Computed values

Sn5Rh6B2 (space group P-62m, No. 189), r2SCAN-relaxed structure; LAK; specific Sharvin conductance, (0001) plane 0.355 ×10¹⁵ S/m²; specific Sharvin conductance, (10-10) plane 0.292 ×10¹⁵ S/m²; specific Sharvin conductance, (11-20) plane 0.299 ×10¹⁵ S/m²; specific Sharvin conductance, (10-11) plane 0.320 ×10¹⁵ S/m²
gaseous YF3, name: yttrium trifluoride; ωB97M-V//ωB97X-D3(BJ); energy of the optimised cation relative to the vertically ionised molecule -1.14 eV; energy of the relaxed anion relative to the anion at the neutral geometry -0.21 eV
a-InGaZnO4 (low density, 5.24 g/cc), Zn atom (bonded to 4 O; 3.02 Å from the defect) at an O vacancy (charge +2; the missing O was bonded to 2 Ga and 1 Zn; nearest metals Ga at 2.2 Å, Zn at 2.3 Å, Ga at 2.6 Å, Zn at 3.0 Å and Ga at 3.3 Å); r²SCAN (remark: not checked against measurements; a learned potential made the glass; the structure isn't a minimum in HSE06; includes a lasting rearrangement of the glass; without the cell's charged background, about 0.2 eV higher per unit of positive charge; with the core hole its sign may differ); initial-state zinc 1s core-electron binding energy minus its mean value in the film without defects -0.23 eV; initial-state Zn 1s core-level binding energy shift relative to the same atom in the defect-free structure -0.02 eV
[Ir(OH)4(H2O)2]⁻(aq), six-coordinate octahedral, total spin 0; B3LYP-D4/C-PCM with no outer waters; oxygen–hydrogen bond length for the most positive hydrogen 0.974 Å; E_ZPE 267.3 kJ mol⁻¹; coordination number of Ir 6
fcc-Ir(111)/S/fcc-Ir(111) with an interfacial S areal density of 6.9 nm⁻², layers from bottom to top, close-packed rows in parallel, the two leads related by a twin; PBEsol (remark: the same calculation in r2SCAN missed its lab check; an idealized interface; the parted faces rebuild); W_sep (weakest cleavage plane) 2.69 J/m²
Hf0.5Zr0.5O2:Ba (Pca2₁, 6.25% cation-site substitution, 3.12% of O sites vacant for charge balance), (001) film, +2% epitaxial strain, one Hf15Zr15Ba2O62 SQS supercell; r2SCAN+rVV10; mass density 7.846 g cm⁻³; effective polar phonon wavenumber 271 1/cm
diamond cubic Si (space group Fd-3m), Tc on Si's site, in its lowest form at each charge; r²SCAN; relaxation volume in charge state +1 with the Fermi level at the valence band maximum 3.0 Å3; defect relaxation volume in charge state +1 at EF = E_CBM 0.2 Å3; slope of defect formation energy vs. (001) biaxial tensile strain, charge state +1, Fermi level at VBM -23 meV/%; dE_f/dε (uniaxial stress ∥ [110], tensile ε > 0, q = +1, EF = E_VBM) -11 meV/%
CH4 adsorbed on diamond(100)-(2×1), with one H on each dimer atom, coverage 0.99 per nm², intact; ωB97M-V//r2SCAN+rVV10 (remark: not checked against measurements); adsorption energy, negative when adsorption is favourable -0.13 eV